Simulation summary

We ran r2SCAN+rVV10 on r2SCAN geometries on an extra Zr atom in hydrogenated amorphous silicon nitride (SiN:H) with 20% H (charge 0, mean over cells' lowest sites) (remark: not checked against measurements; the glass is a bond-switching model; the guest binds to a flaw of the glass in some cells) and found that its solution energy with bulk zirconium as the reference state is -1.12 eV and its solution energy relative to an isolated Zr atom is -7.08 eV.
When gaseous V(NtBu)I3 (name: (tert-butylimido)triiodovanadium) is calculated with B2GP-PLYP-D3(BJ)//ωB97X-D3(BJ) (remark: not checked against measurements), the adiabatic ionization energy is 8.80 eV.
We ran CCSD(T)//ωB97X-D3(BJ) on the exchange reaction MoHF5(g) + SiH4(g) → MoH2F4(g) + SiH3F(g) (remark: not checked against measurements; a lower saddle may exist; its basis overbinds saddles with such heavy atoms, so the barrier is probably too low) and found that its enthalpy barrier at 298 K with respect to the free reactants on the singlet potential energy surface is 53.8 kJ mol⁻¹.
When an In atom (bonded to 5 O and 1 H; to 5 O without the defect; 1.98 Å from the defect) at an O vacancy holding one H (charge -1; as H on metal; the missing O was bonded to 1 Ga and 2 Zn; nearest metals Zn at 1.6 Å, Ga at 1.6 Å, Zn at 2.6 Å, Zn at 2.7 Å and Zn at 3.4 Å) in amorphous oxide with a metal composition of In:Ga:Zn = 2:1:1 is calculated with HSE06 on r2SCAN geometries (remark: such values missed their lab check, which had only other elements; a learned potential made the glass; it may ionize in a larger cell; metals trap two of the electrons, and in HSE06 such forms are almost never as stable as charge +1), the ¹¹⁵In quadrupole coupling C_Q (eQV_zz/h) is 205 MHz.
We ran ωB97X-D3(BJ) on gaseous Sc(OAc)3⁻ (doublet, anion of: tris(acetato)scandium) (remark: the ion is at best metastable) and found that its Sc Hirshfeld charge is 0.58 e, its least positive Hirshfeld charge on one acetato ligand is -0.82 e, its most positive Hirshfeld charge on one acetato ligand is -0.38 e, its spin population (Hirshfeld) of the scandium atom is 0.08, its lowest Hirshfeld spin population on one acetato ligand is 0.01 and its highest Hirshfeld spin population on one acetato ligand is 0.91.
We ran r2SCAN+rVV10 on a (10-10)-cut slab of B4 (wurtzite, P63mc) AlN with 6 cationic layers and vacuum on both sides (bare 3×2 supercell of 92 Å² with 1 Lu substituting for Al, dopants at mid-film) (remark: not checked against measurements) and found that its solution energy (taking up rock-salt LuN and giving off wurtzite AlN) is 1.711 eV per Lu and its absolute difference in vacuum-level step between the doped and undoped films is 0.07 eV.
We ran r2SCAN-D4/SMD//B3LYP-D4 on H2O2 oxidation of the Si–H bond of the Si model cluster SiH(SiH3)(OH)–H in water (1 M etchant, +3 explicit H2O, multi-step oxidation) (remark: this method missed its lab check; in ωB97M-V/SMD it lies below a neighboring minimum, so is no barrier from that side) and found that its Gibbs free energy of the first transition state (Si-O bond formation and H transfer) relative to the separated reactants at 25 °C is 53.8 kJ mol⁻¹.
When the fourth intermediate in the aqueous cleavage of the Si-O bond of SiF3-OSiH3 (a cluster model of SiO2) by NH2OH (by its O) (3 further explicit waters, etchant at 1 mol/L, associative path; at this point: adduct) is calculated with B3LYP-D4/C-PCM, the internuclear distance of the scissile Si–O bond to the leaving group is 1.796 Å.
When one triplet O2 molecule in amorphous phase of HfAl2O5 (deepest energy well in a single cell, centered 1.35 Å from the closest atom of the undisturbed matrix, with a closest contact of 2.11 Å between O and Al) is calculated with r2SCAN+rVV10 (remark: not checked against measurements; a learned potential made the glass; bonds of the glass change; the search can miss sites where the gas takes an electron or reacts), the gas insertion energy E_ins (w.r.t. the free gas, negative for binding) is 1.35 eV and the E_sol(with ZPE) − E_sol(without ZPE) is 0.06 eV.
We ran LAK on r2SCAN geometries on an O atom (bonded to 1 In and 2 Ga at 1.79 to 2.10 Å) in a-In-Ga-O (cation ratio In:Ga = 1:5) (undefected host, quenched structure no. 6) (remark: such values missed their lab check; a learned potential made the glass) and found that its electric quadrupole coupling constant C_Q of the O-17 nucleus is 4.38 MHz.
When SiHF(SiH3)2 + NH2OH → SiF(ONH2)(SiH3)2 + H2 (in water) (1 molar in pure water, molecules treated as undissociated, explicit solvent omitted) is calculated with PBE0-D3(BJ)/SMD//B3LYP-D4 (remark: checked against only a few measurements), the change in Gibbs energy on reaction at 25 °C is -56.1 kJ mol⁻¹.
We ran r2SCAN + a Boltzmann size-effect model on YCoSi2 [Cmcm] (monocrystalline with (111) top facet, current flow in the plane of that facet and normal to [10-1], zero surface specularity) (remark: not checked against measurements; its bulk resistivity comes from a calculation that missed its lab check) and found that its electrical resistivity as a 5 nm thin film at 295 K is 115 μΩ cm, its electrical resistivity as a 10 nm thin film at 295 K is 92.9 μΩ cm and its electrical resistivity as a 20 nm thin film at 295 K is 82.1 μΩ cm.
We ran LAK on r2SCAN geometries on an O atom (bonded to 1 In, 1 Ga and 1 Zn; 3.04 Å from the defect) at an O vacancy (charge +2; the missing O was bonded to 2 In, 1 Ga and 1 Zn; nearest metals Zn at 2.2 Å, In at 2.3 Å, In at 2.3 Å, Ga at 2.9 Å and Ga at 3.2 Å) in amorphous oxide with a metal composition of In:Ga:Zn = 1:3:2 (remark: such values missed their lab check; a learned potential made the glass) and found that its electric quadrupole coupling constant C_Q of the O-17 nucleus is 3.64 MHz.
We ran HISS on an interfacial As dangling bond backed by three Ga, with F added, in HfO2/GaAs(110) (1.1 Å inside GaAs from its lower (110) interface with HfO2 (interface 2)) (remark: one site in one model; the site was built around H, so may be tight; a lower structure may be missing; the passivant also bonds to other atoms; a nearby site is lower; a lower state of another sort isn't counted; not checked against measurements) and found that its E_bind of F (isolated-atom reference, positive = stable against loss of the atom), same charge 0 with and without the atom is 3.05 eV.
When InAlP2 (P-4m2) with a substitutional Cd concentration of 3.4×10²⁰/cm³ (3.12% of In lattice sites) (ordered alloy, periodic dopants in charge state q = 0, undoped lattice parameters from r2SCAN, w/o SOC) is calculated with TASK on r2SCAN geometries (remark: not checked against measurements; the mass is rough, as the band is strongly mixed), the ratio of doped to pristine band group velocity at the Fermi level, with supercell folding corrected for is 0.94.
We ran PW6B95-D3(BJ)//ωB97X-D3(BJ) on the gas-phase oxidative addition Rh(MeCp) + PH3 → RhH(MeCp)(PH2) (remark: the same calculation in ωB97M-V missed its lab check on activation energies) and found that its enthalpy of the transition state at 298 K relative to the separated reactants for step 2 of 2 on the triplet pathway is -114.7 kJ mol⁻¹.
We ran ωB97M-V/SMD//B3LYP-D4 on the second transition state in the aqueous oxidation of the Si-Si bond of SiF3-Si(SiH3)(GeH3)2 (a cluster model of SiGe) by H2O2 (3 further explicit waters, etchant at 1 mol/L, multistep oxidation; at this point: 2 Si-O bonds form, Si-Si breaks, O-O breaks and H transfer) and found that its Wiberg bond order (WBO) of the silicon–silicon bond to the leaving group is 0.62, its IAO net charge q(Si) of the central atom is 1.78 e, its q_IAO(leaving Si) is -0.11 e and its Wiberg bond order of the Si–O bond being formed is 0.06.
We ran harmonic transition-state theory on rev-vdW-DF2 on the reaction Ti(N(CH3)2)3(Cp)* → Ti(N(CH3)2)2(Cp)* + N(CH3)2* on Si-terminated C54-TiSi2(111) precovered with 8.8 Cl per nm² (supercell area of 1.82 nm²) (remark: this method missed its lab check on clean surfaces' barriers; the surface itself rearranges; counts from the reactant's rearranged layer; the top may be too high, as its layer is in a higher form than the reactant's; may include a further rebuilding of the surface; any barrier to entering the layer is left out; may be too fast, as any rise to the separated fragments isn't counted) and found that its log10 of the reactive uptake coefficient at 300 °C, excluding site blocking by the layer is -10.6.
When a complex of a Hf atom occupying an Al lattice site and a F atom occupying an O lattice site in theta-Al2O3 (charge-state-specific ground-state geometry) is calculated with DD-r2SCAN (remark: the supercell may bias an open shell's anisotropy; not checked against measurements), the linear strain dependence of the formation energy under in-plane biaxial tension on (001), defect charge -1, Fermi level pinned at the valence band edge is -291 meV/% and the dE_f/dε (uniaxial stress ∥ [100], tensile ε > 0, q = -1, EF = E_VBM) is -98 meV/%.
When interstitial O near the interface of amorphous Al2O3 on amorphous In3GaZn2O8 (2.5 Å into the amorphous In3GaZn2O8 from interface 2, bonded to 1 Ga + 2 In + 1 Zn at charge +1, bonded to 3 In + 1 Zn at charge -2) is calculated with hybrid DFT (HSE06) (remark: one site in one model), the net spin magnetic moment in charge state -1 is 1 Bohr magnetons, the d_min of the O atom (bond to Zn, q = -1) is 2.104 Å, the partial charge of the oxygen atom from intrinsic atomic orbitals, charge state -1 is -0.74 e and the Hirshfeld spin moment of the O atom carrying the most spin, charge state -1 is 0.50 Bohr magnetons.
We ran G0W0@ωB97X-D3(BJ)//ωB97X-D3(BJ) on gaseous Si(NH2)(NMe2) (name: amido(dimethylamido)silicon) and found that its binding energy of occupied level 7, counted from the highest, with levels of like energy grouped is 15.0 eV, its binding energy of occupied level 8, counted from the highest, with levels of like energy grouped is 15.7 eV, its binding energy of occupied level 9, counted from the highest, with levels of like energy grouped is 15.7 eV and its binding energy of occupied level 10, counted from the highest, with levels of like energy grouped is 17.1 eV.
When Si–N bond scission by N(CH3)4⁺/OH⁻ in water for the Si(NH2)(OH)2-NHSiH3 cluster model of silicon nitride (3 additional explicit water molecules, 1 M preassociated etchant, associative pathway) is calculated with r2SCAN-D4/SMD//B3LYP-D4 (remark: this method missed its lab check), the G_rel of the reactant complex (RC) at 25 °C, with the infinitely separated reactants set to zero is -15.5 kJ mol⁻¹, the Gibbs free energy of the first transition state (Si-O bond formation and H transfer) relative to the separated reactants at 25 °C is 39.0 kJ mol⁻¹, the Gibbs free energy of the first intermediate (adduct) relative to the separated reactants at 25 °C is 14.0 kJ mol⁻¹, the ΔG(TS2, 2 H transfers) vs. separated reactants at 25 °C is 18.1 kJ mol⁻¹, the Gibbs free energy change from the separated reactants to the second intermediate, an adduct, at 25 °C is -15.9 kJ mol⁻¹ and the Gibbs free energy of the third transition state (Si–N cleavage with 2 H transfers) relative to the separated reactants at 25 °C is 34.2 kJ mol⁻¹.
When the reaction Ti(CH3)Cl3* → TiCl3* + CH3* on Al-terminated γ-TiAl(110) precovered with 3.7 CH3CH(CH2)CH3 per nm² (supercell area of 1.37 nm²) is calculated with harmonic transition-state theory on RPBE//rev-vdW-DF2 (remark: the layer rearranges into a higher form than its reference, and a lower one may exist; the saddle has no imaginary mode on a rigid slab; may include a further rebuilding of the surface; may be too fast, as any rise to the separated fragments isn't counted; the reactant is unbound in this method, so this means little), the log10 kf(200 °C) in s⁻¹ is 6.9, the log10 kf(300 °C) in s⁻¹ is 8.1 and the log10 kf(400 °C) in s⁻¹ is 8.9.
We ran r2SCAN with semicore states on an O atom (bonded to 4 In at 2.12 to 2.25 Å) in a-In-Ga-O (cation ratio In:Ga = 2:1) (undefected host, quenched structure no. 3) (remark: such values missed their lab check; a learned potential made the glass; the sign means little, as η is near 1) and found that its electric quadrupole coupling constant C_Q of the O-17 nucleus is 2.68 MHz.
When a complex of a Si antisite on the N site and an Al atom occupying a Si lattice site in β-Si3N4 (N site surrounded by 3 Si atoms averaging 1.73 Å away, m_tot(q = +3) = 1 μB, m_tot(q = +2) = 0 μB, q = +2 not in its ground-state configuration) is calculated with HISS (remark: one charge is never the lowest (negative U); such barriers missed their lab check, and real ones can be far lower), the classical hole capture barrier at charge +2 from the configuration coordinate diagram is 0.00 eV and the Eb (Marcus), hole capture, q = +2 is 0.01 eV.
When Mn diffusion along the Σ9 (111)/(-1-15)[1-10] asymmetric tilt grain boundary in fcc Cu is calculated with DFT (PBEsol) (remark: the same calculation in r2SCAN missed its lab check; metastable, as the host can rebuild around the defect), the migration energy of the substitutional manganese–copper vacancy complex along [1-10] is 0.80 eV.
When the aqueous reaction H2O2 + Si(OH)3(Si(OH)3) → H2O + Si(OH)3(OSi(OH)3) (1 molar in pure water, molecules treated as undissociated, explicit solvent omitted) is calculated with PBE0-D3(BJ)/SMD//B3LYP-D4 (remark: checked against only a few measurements), the change in Gibbs energy on reaction at 25 °C is -564.5 kJ mol⁻¹.
We ran HSE06-D3(BJ)//r2SCAN+rVV10 with a ωB97M-V cluster correction on the reaction Si2Cl6(g) → SiCl3* + SiCl3* (dissociative adsorption) at the two atoms of one dimer (bare Ge and bare Ge) on 2×1-reconstructed Ge(001), otherwise H-terminated (2.56 nm² supercell) (remark: not checked against measurements; other bonds change too) and found that its overall reaction energy, from the separated reactants to the product is -2.74 eV.
When a dangling bond on an N atom bonded to two Si and one Ga, near Si3N4/polar-Al0.25Ga0.75N interfaces (1.4 Å into the amorphous Si3N4 from interface 1, the metal face, (0001), of Al0.25Ga0.75N against Si3N4, total charge 0, reaction: N-H + H′2 → N-H′ + HH′) is calculated with r2SCAN + harmonic transition-state theory (remark: one path at one site in one model; more than one step, with one saddle converged; only H's modes are counted; no tunnelling; not checked against measurements), the kH/kD for the forward reaction at 125 °C is 4.7, the kH/kD for the forward reaction at 400 °C is 3.1, the factor by which the reverse reaction is faster with hydrogen than with deuterium at 125 °C is 4.7 and the factor by which the reverse reaction is faster with hydrogen than with deuterium at 400 °C is 3.1.
When Ga on In's site next to Ga on In's site in bixbyite In2O3 [Ia-3] (charge +1, spin 1/2, on the In site with 6 O at a mean 2.18 Å and the In site with 6 O at a mean 2.19 Å, about C1 symmetry, nucleus: In with 6 O at 2.13 to 2.27 Å, 4.78 Å from the atom with the most spin) is calculated with PBEsol on HSE06 geometries (remark: the isotropic part lacks core polarization), the ¹¹⁵In isotropic hyperfine constant is -58.7 MHz and the axial hyperfine parameter b for indium-115 (with A∥ = a + 2b) is 2.94 MHz.
We ran PBEsol on HSE06 geometries on vanadium (V, which isn't a vacancy) on Zr's site in monoclinic ZrO2 [P21/c] (charge +2, spin 1/2, about C1 symmetry, nucleus: O with 3 Zr at 2.15 to 2.22 Å and 1 O at 2.42 Å, with the most spin) (remark: a lower, rearranged state exists) and found that its ¹⁷O A_iso is -25.4 MHz, its ¹⁷O dipolar hyperfine coupling T (A∥ = a_iso + 2T) is -86.4 MHz, its nuclear quadrupole coupling constant of ¹⁷O is -8.11 MHz and its Voronoi spin population of the atom is 0.566 electrons.
When a complex of a H interstitial defect and an O atom occupying an As lattice site in B3 AlAs (charge +2, Cs symmetry, local vibrational mode: the 2nd highest of 7, a bend or wag of H across its bond to O) is calculated with DFT (r2SCAN), the Δω_harm (H→D at the defect) is -291.6 cm-1, the ν(H)/ν(D) (harmonic, H → D at the defect) is 1.369 and the harmonic ¹⁶O → ¹⁸O isotope shift for the defect O atom is -2.7 cm-1.